Task: estimate the r2SCAN+rVV10 result for Mg2SnBi [P1, triclinic].
Answer: computed band gap 0.00 eV

Task: estimate the r2SCAN+U result for CoMnPtO6 [P-31c, trigonal].
Answer: states at the Fermi level 0.36 per eV per atom

Task: estimate the r2SCAN meta-GGA result for CuZnGa3 [C2/m].
Answer: mean Bader basin volume (Cu) 14.5 Å³, mean Bader basin volume (Zn) 15.6 Å³ and mean Bader basin volume (Ga) 17.4 Å³

Q: What does r2SCAN+rVV10 give for Na2AgOsCl8 [P2/m, monoclinic]?
A: The electron mass (along c) is 2.1 m_e, the electron mass (along b) is 16 m_e and the electron mass (normal to the bc plane) is 42 m_e.